* CuMo2O7 [P2/c]: r2SCAN shifted to the HSE06 gap refractive index at long wavelengths 2.00, electronic permittivity 3.99, refractive index at 589 nm 2.05, birefringence at long wavelengths 0.198, birefringence at 589 nm 0.228, Abbe number 24
* BaHgOsO6 [C2]: r2SCAN shifted to the HSE06 gap refractive index at long wavelengths 2.30, electronic permittivity 5.29, refractive index at 589 nm 2.60, birefringence at long wavelengths 0.292, birefringence at 589 nm 0.411, onset of direct absorption at 1 per μm 2.47 eV
* Tl2CaHgF6 [P-1]: r2SCAN shifted to the HSE06 gap refractive index at long wavelengths 1.76, electronic permittivity 3.11, refractive index at 589 nm 1.80, birefringence at long wavelengths 0.012, birefringence at 589 nm 0.014, Abbe number 30
* Nd3CuSnS7 [P63]: r2SCAN shifted to the HSE06 gap refractive index at long wavelengths 2.58, electronic permittivity 6.65, refractive index at 589 nm 2.75, birefringence at long wavelengths 0.062, birefringence at 589 nm 0.086, onset of direct absorption at 1 per μm 2.93 eV
* Sr2ScF7 [P2_1/c]: r2SCAN shifted to the HSE06 gap refractive index at long wavelengths 1.51, electronic permittivity 2.27, refractive index at 589 nm 1.51, birefringence at long wavelengths 0.006, birefringence at 589 nm 0.007, Abbe number 98
* Rb2AgSb [Cmcm]: r2SCAN+rVV10 shifted to the HSE06 gap refractive index at long wavelengths 2.58, electronic permittivity 6.65, refractive index at 589 nm 3.24, birefringence at long wavelengths 0.421, birefringence at 589 nm 0.777, onset of direct absorption at 1 per μm 2.30 eV
* PbICl [Pnma]: r2SCAN+rVV10 shifted to the HSE06 gap refractive index at long wavelengths 2.55, electronic permittivity 6.49, refractive index at 589 nm 2.74, birefringence at long wavelengths 0.103, birefringence at 589 nm 0.125, Abbe number 11
* Cs2HI [R-3m]: r2SCAN+rVV10 shifted to the HSE06 gap refractive index at long wavelengths 1.71, electronic permittivity 2.93, refractive index at 589 nm 1.75, birefringence at long wavelengths 0.025, birefringence at 589 nm 0.029, Abbe number 23
* Cs3Gd(PO4)2 [P21]: r2SCAN shifted to the HSE06 gap refractive index at long wavelengths 1.62, electronic permittivity 2.62, refractive index at 589 nm 1.63, birefringence at long wavelengths 0.007, birefringence at 589 nm 0.007, Abbe number 66
* SrMnN2 [Cmce]: r2SCAN shifted to the HSE06 gap refractive index at long wavelengths 3.52, electronic permittivity 12.4, refractive index at 589 nm 3.28, birefringence at long wavelengths 1.161, birefringence at 589 nm 1.610, onset of direct absorption at 1 per μm 1.18 eV
* K4(H3PO4)(HSO4)2(SO4) [P1]: r2SCAN shifted to the HSE06 gap refractive index at long wavelengths 1.51, electronic permittivity 2.27, refractive index at 589 nm 1.51, birefringence at long wavelengths 0.027, birefringence at 589 nm 0.028, Abbe number 88
* La3Co2ScO9 [P-3m1]: r2SCAN+U shifted to the HSE06 gap refractive index at long wavelengths 2.27, electronic permittivity 5.15, refractive index at 589 nm 2.34, birefringence at long wavelengths 0.002, birefringence at 589 nm 0.002, Abbe number 24